Computed values

Within r²SCAN+SOC, As substituting for Si in Ti6Ge2Si (space group P31m) (1 in 6) is found to have a DOS within ~0.4 eV of EF of 0.608 states/eV per atom.
The (010) surface of Ga6P2As3Sb (space group Cm) (12.0 Å film) was studied in DFT-HSE06, where its mean NN distance equals 2.396 Å, its distance between the top and bottom atomic planes of the slab equals 10.68 Å and its shortest interatomic distance equals 2.296 Å.
A Ga_Zn center in Zn2Cu2Ca (space group I4/mmm) (sublattice concentration 1/10) was studied in DFT-r2SCAN, where its DOS within ~0.4 eV of EF equals 0.419 states/eV per atom.
a (110)-oriented Al2Rh3Mo surface (space group P4/mmm) (8.1 Å thick film) was studied in DFT (LDA), where its DOS within ~0.2 eV of EF equals 0.654 states/eV per atom.
Within DFT-PBEsol, a neutral In_Y center in InYGeS4 (space group P21) (28-site supercell) is found to have an average outward displacement of the defect's nearest neighbors of -0.014 Å and a largest displacement of a host atom of 0.456 Å.
Within DFT (LDA), a Cl_Te center (site 6 of 8) in Zn5Cd3Te8 (space group Cm) (sublattice concentration 1/24) is found to have a calculated widest gap in the density of states around EF of 0.401 eV and a calculated occupied-unoccupied gap of 0.000 eV.
A Lu_Sc center in InScTe3 (space group Cc) (sublattice concentration 1/6) was studied in rVV10, where its calculated widest gap in the density of states around EF equals 0.304 eV and its calculated occupied-unoccupied gap equals 0.304 eV.
Within N12, a (100)-oriented CuPtCo surface (space group I4mm) (10.6 Å thick film) (remark: doubtful: it includes the strain energy of another functional's geometry) is found to have a specific surface energy of 2.09 J/m2.